Simulation summary

1. tetragonal IrRhTaZn (space group I-4m2, tetragonal), +1.5% uniaxial strain parallel to [001]: DFT (LDA) electronic DOS in a window of about ±0.2 eV centered on the Fermi energy 0.320 states/eV per atom, mean Fermi velocity ⟨vF⟩ 6.994 10⁵ m/s, E(ε) − E(0) 1.805 meV/atom, uniaxial stress σ (positive in tension) 2.497 GPa
2. hexagonal AsCTi2 (space group P6_3/mmc, hexagonal): BEEF-vdW electronic DOS in a window of about ±0.2 eV centered on the Fermi energy 0.626 states/eV per atom
3. monoclinic GePt4Si3 (space group Pm, monoclinic): HISS+SOC electronic DOS in a window of about ±0.2 eV centered on the Fermi energy 0.206 states/eV per atom
4. YCu3B2 (space group P6/mmm): DFT (LDA) electronic DOS in a window of about ±0.2 eV centered on the Fermi energy 0.540 states/eV per atom
5. tetragonal CuPt (space group P4/mmm, tetragonal): DFT (LDA) electronic DOS in a window of about ±0.2 eV centered on the Fermi energy 0.973 states/eV per atom, mean Fermi velocity ⟨vF⟩ 3.854 10⁵ m/s
6. orthorhombic AlMo5 (space group Cmmm, orthorhombic), keeping the Nb5Al lattice: hybrid DFT (HSE06) electronic DOS in a window of about ±0.2 eV centered on the Fermi energy 0.754 states/eV per atom
7. NaCl-type gallium telluride, -1% uniaxial strain parallel to [111]: WC electronic DOS in a window of about ±0.2 eV centered on the Fermi energy 0.406 states/eV per atom, mean Fermi velocity ⟨vF⟩ 11.29 10⁵ m/s
8. tetragonal Au5Ni (space group P4/mmm, tetragonal): DFT (r2SCAN) electronic DOS in a window of about ±0.2 eV centered on the Fermi energy 0.431 states/eV per atom, modulus of rigidity (Hill average) 27.79 GPa, VRH-averaged elastic modulus E 78.84 GPa, C11 193.8 GPa, C12 137.2 GPa, C13 152.7 GPa
9. orthorhombic vanadium disilicide (space group Fddd, orthorhombic), ε_biax = -1% in the (100) plane: hybrid DFT (HSE06) electronic DOS in a window of about ±0.2 eV centered on the Fermi energy 0.264 states/eV per atom, E(ε) − E(0) 3.687 meV/atom, average in-plane stress (tensile positive) -4.848 GPa
10. NiRu (space group Pm-3m), on the lattice of NiMn: DFT (r2SCAN) electronic DOS in a window of about ±0.2 eV centered on the Fermi energy 1.138 states/eV per atom, mean Fermi velocity ⟨vF⟩ 4.452 10⁵ m/s, maximum site-projected spin moment 0.000 Bohr magnetons
11. rhombohedral tantalum diselenide (space group R-3m, rhombohedral): optB88-vdW electronic DOS in a window of about ±0.2 eV centered on the Fermi energy 0.590 states/eV per atom, mean Fermi velocity ⟨vF⟩ 4.520 10⁵ m/s
12. TaRhCu2 (space group I4/mmm): HLE17 electronic DOS in a window of about ±0.2 eV centered on the Fermi energy 0.689 states/eV per atom, mean Fermi velocity ⟨vF⟩ 3.512 10⁵ m/s